Compound & Symmetry & Method & Result \\
\hline
ZrIrGa & P-62m & r2SCAN & mean atomic volume 17.2 Å3/atom \\
tetragonal Au$_{5}$AgMg$_{2}$ & I4/mmm & r2SCAN & Fermi-level DOS projected onto Ag 4d orbitals (per eV per Ag atom) 0.048; Fermi-level DOS projected onto Au 5d orbitals (per eV per Au atom) 0.082 \\
tetragonal ZnAg$_{2}$Pd & P4/mmm & r2SCAN & average QTAIM atomic volume of Pd 17.4 Å3; average QTAIM atomic volume of Ag 16.3 Å3; average QTAIM atomic volume of Zn 12.7 Å3 \\
HoAu2Si2 & I4/mmm & r2SCAN & CIELAB lightness 75; CIE 1976 a* coordinate -1; colour coordinate b* -2; metric chroma C*$_{ab}$ 2 \\
trigonal IrMnSrO$_{6}$ & P312 & r2SCAN+U & shear modulus μ 47.2 GPa; E-modulus 124 GPa; Poisson ratio (ν) 0.31; D$_{calc}$ 5.96 g/cc; bulk modulus 100 GPa; A^U 0.90 \\
CuScS2 & R3m & r2SCAN & magnitude of the Sc quadrupole coupling constant 4.24 MHz; highest nuclear quadrupole resonance frequency of scandium 0.910 MHz \\
Cs2IrF6 & P-3m1 & HSE06 & calculated VBM–CBM gap 2.19 eV \\
monoclinic GaZnAgS$_{3}$ & Cm & r2SCAN & average QTAIM atomic volume of Ag 21.7 Å3; average QTAIM atomic volume of Zn 13.1 Å3; average QTAIM atomic volume of Ga 12.6 Å3; average QTAIM atomic volume of S 25.9 Å3 \\
monoclinic Al$_{2}$TeSeCl$_{2}$ & Cm & r2SCAN+rVV10 & calculated smallest direct gap including spin–orbit coupling (SOC) 2.78 eV \\
Ba2CaYTe4 & P2/m & r2SCAN+rVV10 & bandwidth of hyperbolic dispersion 0.00 eV; average interband dielectric loss factor ε″ over the 800–2500 nm band 0.74 \\
rhombohedral IrCr$_{2}$C & R3m & r2SCAN & unscreened Drude ħω_p 3.81 eV; lowest plasmon energy 12.19 eV; solar absorptance at zero transmittance 34 %; daylight transmittance of a 10 nm film 9 %; average interband dielectric loss factor ε″ over the 800–2500 nm band 55 \\
monoclinic Ta$_{2}$CrSeS$_{5}$ & Cm & r2SCAN+rVV10 & magnitude of the Ta quadrupole coupling constant 1753 MHz; highest nuclear quadrupole resonance frequency of tantalum 374 MHz; principal EFG component V$_{zz}$ at the Se site 14.2 ×10²¹ V/m²; asymmetry parameter of the electric field gradient at Se 0.33 \\
Y4GeSiC & Cmcm & r2SCAN & ε″ (interband, 3 eV) 9.8; ε″ (interband, 5 eV) 7.5 \\
tetragonal Au$_{7}$Mn & I4/mmm & HSE06 & calculated VBM–CBM gap 0.00 eV \\
C4H4N2O10V4Zn & Cmcm & r2SCAN+rVV10 & m*$_{DOS}$ (electrons) 4.9 m_e; N$_{C}$ (300 K) 2.7e+20 cm⁻³; separation between the lowest conduction band and the next one of the same spin 0.00 eV; separation between the spin-up and spin-down conduction band minima 0.20 eV; effective mass of holes 4.4 m_e; valence-band density-of-states effective mass 6.0 m_e \\
tetragonal Al$_{2}$PdIr$_{2}$CoTi$_{2}$ & P-4m2 & r2SCAN & maximum ρλ over the transport axes 16.5 ×10⁻¹⁶ Ω m² \\
InNiAg$_{2}$F$_{7}$ weberite & - & r2SCAN+U & valence-band separation E$_{v1}$ − E$_{v2}$ within the VBM spin channel 0.00 eV \\
monoclinic InAg$_{3}$ & C2/m & r2SCAN & ε″ (interband, 0.5 eV) 33; ε″ (interband, 0.75 eV) 26; ε″ (interband, 1 eV) 20; ε″ (interband, 1.25 eV) 17; ε″ (interband, 1.5 eV) 16; ε″ (interband, 2 eV) 13 \\
monoclinic PtRh$_{6}$Ni$_{2}$ & C2/m & r2SCAN & nearest-neighbour bond length d(Ni–Rh) 2.61 Å; Rh–Rh nearest-neighbor distance 2.61 Å; nearest-neighbour bond length d(Ni–Pt) 2.65 Å \\
bismuth magnesium titanate & P1 & r2SCAN & energy above the convex hull 25 meV/atom; cohesive energy 5.04 eV atom⁻¹; D$_{calc}$ 7.12 g/cc; formation energy per atom including spin-orbit coupling -2.151 eV atom⁻¹ \\
orthorhombic SnGa$_{2}$AgSr & Imm2 & r2SCAN & calculated SOC-corrected band gap 0.00 eV \\
orthorhombic NbZrB$_{2}$ & Amm2 & r2SCAN & magnitude of the Nb quadrupole coupling constant 41.7 MHz; highest nuclear quadrupole resonance frequency of niobium 6.94 MHz \\
cubic MoScF$_{6}$ & Fm-3m & HSE06 & max abs(m) in Mo atomic spheres 1.75 Bohr magnetons \\
triclinic C$_{17}$H$_{14}$S & P-1 & r2SCAN+rVV10 & ⟨q$_{Bader}$⟩(C) -0.05 e; ⟨q$_{Bader}$⟩(H) 0.04 e; ⟨q$_{Bader}$⟩(S) 0.20 e \\